Within r2SCAN on r2SCAN+rVV10 geometries, a Cl atom (bonded to Ta; one of 2 alike) of intact adsorbed TaCl5 on Ru(0001), with a quarter layer of O in hcp hollows (2×2) (coverage 0.99 per nm²) is found to have an atoms-in-molecules (AIM) charge on Cl in the ground state of -0.53 e, a QTAIM charge of Cl in the presence of the core hole, including the hole's charge of 0.03 e, a Bader electrons gained by the adsorbate upon core-hole creation (overestimates the charge transfer) of 0.84 and an initial-state Cl 2p3/2 CLS range over like atoms (max − min) of 0.13 eV.
A Cl atom (bonded to Si; one of 3 alike) of intact adsorbed Si2Cl6 on hydroxylated monoclinic HfO<sub>2</sub>(-111) surface (2.3 terminal OH/nm², 2.3 bridging OH/nm²) (coverage 0.76 per nm²) was studied in r2SCAN on r2SCAN+rVV10 geometries (remark: partly dissociated, with a bond stretched by over 18%; at best metastable, as a reacted form is lower), where its atoms-in-molecules (AIM) charge on Cl in the ground state equals -0.73 e, its QTAIM charge of Cl in the presence of the core hole, including the hole's charge equals 0.02 e, its Bader electrons gained by the adsorbate upon core-hole creation (overestimates the charge transfer) equals 0.15 and its initial-state Cl 2p3/2 CLS range over like atoms (max − min) equals 0.20 eV.
A Cl atom (in Cl2MoO2; bonded to Mo; accepting an H bond from O; one of 2 alike) of reacted MoO2Cl2 (inserted into a surface Si-Si bond) on Si(100)-(2×1) slab with one OH at the same end of every dimer in a row and one H at the opposite end (coverage 0.85 per nm²) was studied in r2SCAN on r2SCAN+rVV10 geometries (remark: other products may be lower), where its atoms-in-molecules (AIM) charge on Cl in the ground state equals -0.54 e and its initial-state Cl 2p3/2 CLS range over like atoms (max − min) equals 0.12 eV.
A Cl atom (in Cl4Ta; bonded to Ta, and to Mo of the surface; one of 2 alike) of the adsorbed product of the step TaCl5 → TaCl4* + Cl* on clean (110) surface of molybdenum (coverage 0.89 per nm²) was studied in r2SCAN on r2SCAN+rVV10 geometries (remark: the product may have lower forms), where its atoms-in-molecules (AIM) charge on Cl in the ground state equals -0.63 e, its QTAIM charge of Cl in the presence of the core hole, including the hole's charge equals -0.06 e, its Bader electrons gained by the adsorbate upon core-hole creation (overestimates the charge transfer) equals 0.72 and its initial-state Cl 2p3/2 CLS range over like atoms (max − min) equals 0.08 eV.
A Cl atom (in C3H7Cl3MoO; bonded to Mo; accepting an H bond from O; one of 3 alike) of the adsorbed product of the step O-MoCl4* + iPrOH → O-MoCl3(OiPr)* + HCl (earlier: MoCl5 binds at O-H and loses Cl as HCl) on OH-terminated α-cristobalite SiO<sub>2</sub>(101) bearing 4.9 single Si–OH groups per square nanometer (coverage 0.61 per nm²) was studied in r2SCAN on r2SCAN+rVV10 geometries (remark: the product may have lower forms), where its atoms-in-molecules (AIM) charge on Cl in the ground state equals -0.55 e, its QTAIM charge of Cl in the presence of the core hole, including the hole's charge equals 0.07 e, its Bader electrons gained by the adsorbate upon core-hole creation (overestimates the charge transfer) equals 0.16 and its initial-state Cl 2p3/2 CLS range over like atoms (max − min) equals 0.59 eV.
A Cl atom (in Cl4H5HfN3Ta; bonded to Ta; Cl-Ta 2.40 Å) of the adsorbed product of the step Hf-N-H* + TaCl5 → Hf-N-TaCl4* + HCl (earlier: HfCl4 binds at N-H and loses Cl as HCl, then NH3 replaces the grafted group's Cl with NH2, releasing HCl (three times)) on β-Si<sub>3</sub>N<sub>4</sub>(0001) (6.0 NH<sub>2</sub>/nm², 6.0 NH/nm²) (coverage 0.67 per nm²) was studied in r2SCAN on r2SCAN+rVV10 geometries (remark: the product may have lower forms), where its atoms-in-molecules (AIM) charge on Cl in the ground state equals -0.63 e, its QTAIM charge of Cl in the presence of the core hole, including the hole's charge equals 0.06 e and its Bader electrons gained by the adsorbate upon core-hole creation (overestimates the charge transfer) equals 0.15.
Within r2SCAN on r2SCAN+rVV10 geometries, a Cl atom (bonded to B) of intact adsorbed BCl3 on clean RuAl(110) slab (coverage 1.00 per nm²) (remark: at best metastable, as a reacted form is lower) is found to have an atoms-in-molecules (AIM) charge on Cl in the ground state of -0.69 e.
A Cl atom (in HCl, which has no bond to the surface; bonded to H; accepting an H bond from O, donating an H bond to O) of reacted PCl3 (split into Cl2P (on O) and HCl (with H from the slab, with no bond to the surface)) on hydroxylated α-Al2O3(0001), with 15.3 bridging OH per nm² (coverage 0.73 per nm²) was studied in r2SCAN on r2SCAN+rVV10 geometries (remark: other products may be lower), where its atoms-in-molecules (AIM) charge on Cl in the ground state equals -0.56 e, its QTAIM charge of Cl in the presence of the core hole, including the hole's charge equals 0.15 e and its Bader electrons gained by the adsorbate upon core-hole creation (overestimates the charge transfer) equals 0.17.
A Cl atom (bonded to Al) of intact adsorbed AlCl3 on clean amorphous InGaZnO<sub>4</sub> surface (coverage 0.86 per nm²) was studied in r2SCAN on r2SCAN+rVV10 geometries (remark: one small patch, and a learned potential made the glass), where its atoms-in-molecules (AIM) charge on Cl in the ground state equals -0.78 e, its QTAIM charge of Cl in the presence of the core hole, including the hole's charge equals 0.02 e and its Bader electrons gained by the adsorbate upon core-hole creation (overestimates the charge transfer) equals 0.16.